Crystal & Space group & System & measured & Theory & Remark & Result \\
\hline
rhombohedral ordered Mg$_{0.5}$Zn$_{0.5}$O & R3m, #160 & +0.5% biaxial strain in the (0001) plane & Mg0.5Zn0.5O (alloy): band gap = 4.5 eV (film, metastable solid solution) & DFT-PBEsol & - & calculated E$_g$ 1.54 eV \\
monoclinic Bi$_2$AuAgK$_4$ & C2/m, #12 & +1% biaxial strain in the (100) plane, other dimensions held & - & PBE+D3(BJ) & - & m$_h$* (harmonic average over directions) 1.294 m_e; total energy per atom referenced to zero strain 0.823 meV atom⁻¹; average in-plane normal stress (+ tensile, − compressive) 0.377 GPa \\
Fe2ScIn3S8 & R-3m & +1.5% biaxial strain in the (0001) plane & - & DFT-PBE & - & net magnetic moment μ 0.57 Bohr magnetons per atom \\
Ca2SeSO6 & Pmn21 & - & - & DFT-PBE & - & cell parameter a 8.450 Å; unit-cell edge length b 6.655 Å; cell length c 5.206 Å; calculated density 3.258 g/cm³; average nearest-neighbor distance 1.782 Å; shortest Se nearest-neighbour distance 1.722 Å \\
tetragonal ordered CaSe$_{0.25}$Te$_{0.75}$ & P-4m2, #115 & - & - & MACE-MPA-0 (machine-learned potential) & - & minimum optical phonon frequency ω$_{min}$ at the Γ point (imaginary modes negative) 24.33 1/cm \\
tetragonal ordered W$_{0.75}$Mo$_{0.25}$Ge$_{0.25}$Si$_{1.75}$ & I4mm, #107 & - & - & PET-OMAD-S (machine-learned potential) & - & formation energy from the elements -0.42 eV/atom \\
hexagonal SnS & P6$_3$mc, #186 & - & - & r2SCAN+rVV10 & doubtful: it relaxed to a cell whose proportions differ from the given one's by over 8% & density of states N(E) averaged over approximately E$_F$ ± 0.2 eV 0.042 states/eV per atom \\
rhombohedral ordered HgSe$_{0.4}$Te$_{0.6}$ & R3m, #160 & +3% biaxial strain in the (001) plane & - & SevenNet-l3i5 (machine-learned potential) & - & minimum optical phonon frequency ω$_{min}$ at the Γ point (imaginary modes negative) 15.64 1/cm \\
cubic BiFeSrPbO$_6$ & F-43m, #216 & - & - & DFT-r2SCAN & not the ground state; doubtful & density of states N(E) averaged over approximately E$_F$ ± 0.2 eV 0.096 states/eV per atom; spin polarization near the Fermi level 41.03 % \\
monoclinic ordered Cd$_{0.8}$Zn$_{0.2}$Se$_{0.2}$S$_{0.8}$ & Cm, #8 & -1.2% uniaxial strain along [010] & - & DFT-PBEsol & - & cell parameter a 13.54 Å; unit-cell edge length b 4.018 Å; cell length c 10.05 Å; calculated density 5.013 g/cm³; average nearest-neighbor distance 2.451 Å; shortest Se nearest-neighbour distance 2.600 Å \\
hexagonal ordered In$_{0.5}$Ga$_{0.5}$S & P-6m2, #187 & - & - & r2SCAN+D3(BJ) & - & m$_h$* (harmonic average over directions) 0.422 m_e \\
K2TaNbO6 & R3m & at 4 GPa & - & WC & doubtful & m$_h$* (harmonic average over directions) 1.385 m_e \\